Simulation summary

HSE06+D3 run on Ge2H4O2SSe in Pc, no. 7 finished: mean distance between the germanium site and the 2 closest atoms = 1.515 angstrom
hybrid DFT (HSE06) run on LaYGeN2O2 in P3m1 (remark: doubtful: two programs disagree under PBEsol) finished: mean distance between the germanium site and the 2 closest atoms = 1.671 angstrom